[r2SCAN on r2SCAN+rVV10 geometries] clean (001) face of HfO2 in the monoclinic phase, surface Hf atom (bonded to 4 O, and to N of the adsorbate; 0.8 Å below the adsorbate-free surface's top heavy atom) beside intact adsorbed HfCp(NMe2)3, adsorbed at an areal density of 0.95/nm² (remark: the surface is metastable, as it has a lower form; partly dissociated, with a bond stretched by over 18%; a bond of the surface opens; less sure, as electrons probably drifted into a level that the hole pulls down): Hf Bader charge (core-hole state, incl. hole charge) = 2.62 e